First-principles data

formula & space group & case & theory & remark & result \\
\hline
quartz (silicon dioxide) & P3$_2$21 & Mg$_{\mathrm{Si}}$–H$_{\mathrm{i}}$, net spin moment: 1 μB for charge -2, 0 μB for charge -3 & DD-r2SCAN & one charge is never the lowest (negative U); the pair isn't bound at some charges; an unsure charge correction; one vibration describes it poorly; such values missed their lab check & Huang Rhys factor (charge -2, from the geometry of charge -3) 99; effective phonon energy (charge -2, along the -2/-3 configuration coordinate) 34 meV; Huang Rhys factor (charge -3, from the geometry of charge -2) 47; effective phonon energy (charge -3, along the -2/-3 configuration coordinate) 65 meV; emission width at 0 K (hole capture at charge -3) 0.67 eV \\
hexagonal gallium(III) nitride & - & Ag$_{\mathrm{Ga}}$, charge state -2 & DFT (r2SCAN) & - & distance from Ag to N (the nearest N) 2.22 Å; stretching force constant between Ag and N (the nearest N) 4.6 eV/Å²; distance from Ag to N (the 2nd to 4th nearest N) 2.26 Å; stretching force constant between Ag and N (the 2nd to 4th nearest N) 4.3 eV/Å² \\
a single Ru adatom on Cu(100) with Ru in a quarter of its top layer & - & - & transition-state theory on PBEsol & not checked against measurements; the added element's arrangement is assumed; the prefactor is assumed, and may be tenfold off & rate per path of exchange with a surface atom (25 °C) 790000 s⁻¹; rate per path of exchange with a surface atom (100 °C) 1.8e+07 s⁻¹; rate per path of exchange with a surface atom (250 °C) 6.5e+08 s⁻¹; rate per path of exchange with a surface atom (400 °C) 4.7e+09 s⁻¹ \\
bare Si(100) slab with p(2×2) dimer buckling & - & C atom (bonded to 3 H and O) of intact adsorbed MeOH, θ = 0.85 nm⁻² & r2SCAN ΔSCF on r2SCAN+rVV10 geometries & less sure, as electrons probably drifted into a level that the hole pulls down & core-level C 1s binding energy (from the vacuum level of the adsorbate-free surface, calibrated to one measured line) 292.30 eV \\
B-doped wurtzite Al$_{0.67}$Sc$_{0.33}$N with B on 4.17% of cation sites & - & σ = 0, single SQS configuration, Al$_{30}$Sc$_{16}$B$_2$N$_{48}$ & r2SCAN+rVV10 & - & mean Born effective charge of Al (perpendicular to c) 2.64 e; mean Born effective charge of Al (along c) 2.79 e; mean Born effective charge of Sc (perpendicular to c) 3.04 e; mean Born effective charge of Sc (along c) 3.31 e; mean Born effective charge of B (perpendicular to c) 2.29 e; mean Born effective charge of B (along c) 2.69 e \\
amorphous InGaZnO4 of low density (4.75 g/cm³) & - & O atom (bonded to 3 In at 2.06 to 2.12 Å), defect-free, quenched sample 3 & LAK on r2SCAN geometries & such values missed their lab check; a learned potential made the glass & quadrupole coupling C_Q of ¹⁷O 3.86 MHz \\
LuIrSi & Pnma & DFT-r2SCAN optimised structure, b$_0$ < a$_0$ < c$_0$ & DFT (PBEsol) & - & ballistic conductance per area (across the (001) plane) 0.234 ×10¹⁵ S/m²; ballistic conductance per area (across the (100) plane) 0.210 ×10¹⁵ S/m²; ballistic conductance per area (across the (010) plane) 0.288 ×10¹⁵ S/m²; ballistic conductance per area (across the (110) plane) 0.270 ×10¹⁵ S/m²; ballistic conductance per area (across the (101) plane) 0.231 ×10¹⁵ S/m²; ballistic conductance per area (across the (011) plane) 0.295 ×10¹⁵ S/m² \\
reversible dissociation of C$_2$H$_4$O$_2$(aq) to C$_2$H$_3$O$_2$⁻(aq) and H⁺(aq) & - & ligand, in any protonation state: acetate & DLPNO-CCSD(T)/CBS//B3LYP-D4 plus ωB97M-V/SMD solvation with no outer waters and a literature proton hydration energy & the same calculation in ωB97M-V/SMD missed its lab check; the method's mean absolute error on like measurements is 3.2 log units & pKa at 25 °C 9.0 \\
amorphous In$_2$O$_3$ & - & O atom (bonded to 4 In at 2.09 to 2.28 Å), non-defective cell, melt-quench realization 4 & r2SCAN with semicore states & such values missed their lab check; a learned potential made the glass & quadrupole coupling C_Q of ¹⁷O -0.54 MHz \\
Ti at the coincidence interface of Mo(110) with Ti-terminated TiN(111) & - & one solute atom per 0.98 nm², matched at 14:13 surface cells, rotated by 0.8°, TiN strained by 0.2% and -2.7% & DFT (PBEsol) & the same calculation in r2SCAN missed its lab check; an idealized interface, with no sites tried inside the TiN & Rice-Wang change in the work of separation per solute atom (negative if embrittling) (solute on the TiN fracture surface) 1.65 eV \\
Σ11 (332)[1-10] symmetric tilt grain boundary in CsCl-type RuAl & - & - & PBEsol + Landauer transport & the same calculation in r2SCAN missed its lab check on pure metals' clean boundaries & specific resistance 1.21 fΩ m²; mean electron reflection probability 62.5 %; Landauer conductance per area 0.5175 ×10¹⁵ S/m² \\
SiF$_2$I(a) → SiFI(a) + F(a) on the Si-terminated (111) face of NiSi$_2$ & - & - & harmonic transition-state theory on RPBE//rev-vdW-DF2 & - & log10 of the forward rate constant in s⁻¹ (200 °C) 0.9; log10 of the forward rate constant in s⁻¹ (300 °C) 2.9; log10 of the forward rate constant in s⁻¹ (400 °C) 4.4; log10 of the backward rate constant in s⁻¹ (300 °C, per site at unit coverages) 3.8 \\